Simulation summary

MoSeTe, isolated sheet / PBE / calculated band gap E_g: 1.16 eV